DFT results

Formula & Case & Theory & Volume per cation at the transition state [Å^3] & c/a ratio in the transition-state geometry & Computed E$_{gap}$ (at the transition state) [eV] \\
\hline
La-doped wurtzite AlN with La on 16.7% of cation sites & (0001) film biaxially strained by +1%, one Al$_{40}$La$_{8}$N$_{48}$ SQS, P reversal in 48 f.u., lowest path found, path unconstrained & r²SCAN+rVV10 & 24.31 & 1.594 & 2.59 \\